DFT results

PBEsol+SOC gives CuHfF6 in R-3 a net magnetization of 0.12 μB per atom.

PBEsol gives CoCu in Amm2, no. 38 a net magnetization of 0.78 μB per atom.

r²SCAN+rVV10 gives Sc4TiAsTe2 in P2/m (remark: not the ground state) a net magnetization of 0.39 μB per atom.

HSE06 gives CoGeO3 in R32 a net magnetization of 0.60 μB per atom.

PBEsol gives Co₃Ni in P6₃/mmc, no. 194 a net magnetization of 1.36 μB per atom.

PBEsol gives CsCrSb₂S₇ in C2, no. 5 (120° spiral spin structure) a net magnetization of 0.00 μB per atom.

r2SCAN predicts that CaCoSb2 in P4/nmm (at 4 GPa) has a net magnetization of 0.21 μB per atom.

PBEsol gives CoAg₆Al in P4/mmm, no. 123 (under biaxial strain of +0.75% in the (001) plane) a net magnetization of 0.00 μB per atom.

r2SCAN gives MnGa₂BiO₈ in Cmmm, no. 65 a net magnetization of 0.17 μB per atom.

HISS predicts that a 2D form of NpSeO₅ has a net magnetization of 0.14 μB per atom.

PBEsol predicts that CrV₂MoO₆ in R3, no. 146 (under biaxial strain of -2.4% in the (0001) plane) has a net magnetization of 0.06 μB per atom.

LDA predicts that Co7Sn in Fm-3m has a net magnetization of 1.27 μB per atom.

LDA predicts that VMnIrRh in Pmmm has a net magnetization of 0.34 μB per atom.

PBEsol predicts that Fe5NiSi2 in P-4m2 has a net magnetization of 1.18 μB per atom.

PBEsol gives NbCo in R3̄m, no. 166 a net magnetization of 0.38 μB per atom.

r2SCAN gives TiAl3N4 in Pm-3m (on the lattice of Al3InN4) a net magnetization of 0.04 μB per atom.

optB86b-vdW gives K2MnI6 in Fm-3m a net magnetization of 0.35 μB per atom.

r2SCAN predicts that BaRuSbO₆ in P312, no. 149 has a net magnetization of 0.33 μB per atom.

PBEsol predicts that Sr3ZrTiRuO9 in Amm2 has a net magnetization of 0.10 μB per atom.

LDA gives MnIrO₄ in P2/m, no. 10 a net magnetization of 0.39 μB per atom.

MS-PBEl predicts that Pt₅Ni₂ in I4/mmm, no. 139 (uniaxial [110] strain of +1.5%) has a net magnetization of 0.30 μB per atom.

r2SCAN gives RuCuPtAl in F4̄3m, no. 216 (remark: doubtful) a net magnetization of 0.29 μB per atom.

HSE06 gives CrPt₄Ni₃ in I4/mmm, no. 139 (-3.6% [001] uniaxial strain, lateral dimensions fixed) a net magnetization of 0.91 μB per atom.

SOGGA gives MnNi₅Ga₄ in P4/mmm, no. 123 (external pressure of 10 GPa) a net magnetization of 0.40 μB per atom.